{"compound": "cubic ScAl3", "space_group": "Pm-3m, No. 221", "system": "W substituting for Sc", "method": "r2SCAN meta-GGA", "remark": "not checked against measurements", "dissolution energy of W with elemental bulk W and Sc as reference states [eV]": 2.33}